{"compound": "(131) VTiB3 surface", "space_group": "Cmcm", "method": "r²SCAN", "work function [eV]": 4.57}
{"compound": "Fe2Pd5", "space_group": "C2/c", "system": "(221) surface", "method": "r²SCAN", "work function [eV]": 4.68}
{"compound": "Mn6Co6Ga3Ge", "space_group": "R-3m", "system": "(01-12) surface", "method": "r²SCAN", "work function [eV]": 3.94}
{"compound": "(310) NiHf4As surface", "space_group": "I422", "system": "nonmagnetic calculation", "method": "r²SCAN", "work function [eV]": 3.78}
{"compound": "(110) Ga2Pd2Ca3 surface", "space_group": "Pbcm", "method": "r²SCAN", "work function [eV]": 3.12}
{"compound": "(001) Al2Ag10Ca surface", "space_group": "Immm", "method": "r²SCAN", "work function [eV]": 3.87}
{"compound": "(10-12) PbZr2C MAX phase surface", "method": "r²SCAN", "work function [eV]": 3.30}
{"compound": "(20-21) Ga3Tb surface", "space_group": "P6_3/mmc", "method": "r²SCAN", "work function [eV]": 4.06}